Simulation summary

When ZrScNaO4 in Pmc2_1 is calculated with DFT (r2SCAN), the electron effective mass for density of states calculations is 4.0 m_e, the 300 K effective density of conduction-band states NC is 2e+20 cm^-3, the energy offset of the second conduction band from the first is 0.00 eV, the hole effective mass is 2.2 m_e, the DOS effective mass m*_DOS (holes) is 3.5 m_e and the effective valence band density of states (300 K) is 1.7e+20 cm^-3.

We ran r2SCAN+U shifted to the HSE06 gap on Fe2P2O7 in P2_1/c and found that its refractive index in the long-wavelength limit is 1.72, its high-frequency dielectric constant is 2.96, its index of refraction n for 589 nm light is 1.74, its static electronic birefringence is 0.036, its birefringence at a wavelength of 589 nm is 0.039 and its Abbe number Vd is 54.

We ran DFT (r2SCAN) on PdY2GeSi in C2/m and found that its Y 4d electron count per atom (filled states) is 2.1, its Y 4d-band center vs. EF (occupied states) is -2.32 eV, its Pd 4d electron count per atom (filled states) is 9.2, its Pd 4d-band center vs. EF (occupied states) is -3.66 eV, its Ge 4s electron count per atom (filled states) is 1.3 and its Ge 4s-band center vs. EF (occupied states) is -8.75 eV.

When Ga3Ho in Pm-3m is calculated with DFT (r2SCAN), the interband part of Im ε(ω) at a photon energy of 3 eV is 14 and the interband part of Im ε(ω) at a photon energy of 5 eV is 5.9.

We ran DFT (r2SCAN) on Y2Ca in I4/mmm and found that its mean Bader effective charge QB of Ca is 1.03 e and its mean Bader effective charge QB of Y is -0.29 e.

We ran r2SCAN+U+rVV10 on Ni5Te4O12Cl2 in C2/c and found that its Ni 3d electron count per atom (filled states) is 8.2, its DOS-weighted average of E − E_VBM over occupied Ni 3d states is -2.72 eV, its Te 5s electron count per atom (filled states) is 1.3, its DOS-weighted average of E − E_VBM over occupied Te 5s states is -8.40 eV, its Te 5p electron count per atom (filled states) is 1.9 and its DOS-weighted average of E − E_VBM over occupied Te 5p states is -4.36 eV.

We ran DFT (r2SCAN) on Ni6Ge2H in Fm-3m and found that its interband part of Im ε(ω) at a photon energy of 3 eV is 8.3 and its interband part of Im ε(ω) at a photon energy of 5 eV is 8.5.

When C13H10O3S4 in P-1 is calculated with r2SCAN+rVV10 shifted to the HSE06 gap, the computed offset of the absorption onset above the band gap is 0.04 eV, the optical absorption edge at 10 μm⁻¹ (direct transitions only) is 1.36 eV, the absorption coefficient at 589 nm from direct transitions is 0.64 per μm and the ideal solar cell efficiency for a 0.5 μm thick absorber with direct absorption only is 25.6 %.

We ran r2SCAN+U on Cu3B2P3O15H3 in Cc and found that its nearest-neighbour bond length d(H–O) is 0.97 Å, its nearest-neighbour bond length d(B–O) is 1.44 Å, its nearest-neighbour bond length d(P–O) is 1.51 Å and its nearest-neighbour bond length d(Cu–O) is 1.90 Å.

We ran DFT (r2SCAN) on Sc5Si3 in P6_3/mcm and found that its ⟨V_Bader⟩(Sc) is 12.8 Å³ and its ⟨V_Bader⟩(Si) is 30.2 Å³.

We ran DFT (r2SCAN) on MgNb4Ru5 in P4/mmm and found that its real part of the dielectric constant at a wavelength of 633 nm is 18 and its imaginary part of the dielectric constant at a wavelength of 633 nm is 28.

When FeSrOS in P2_1/m is calculated with DFT (r2SCAN), the nearest-neighbour bond length d(Fe–O) is 2.01 Å, the nearest-neighbour bond length d(Fe–S) is 2.41 Å and the nearest-neighbour bond length d(Sr–O) is 2.69 Å.